{"compound": "HfVS4", "system": "two-dimensional structure", "method": "DFT-LDA", "net magnetization [μB/atom]": 0.14}
{"compound": "NiSi (nickel monosilicide)", "space_group": "No. 59", "system": "-0.75% (001) biaxial strain", "method": "PET-OMat-S (machine-learned potential)", "strain energy E_s [meV atom⁻¹]": 1.250, "average of the two in-plane principal stresses (tension taken as positive) [GPa]": -2.326}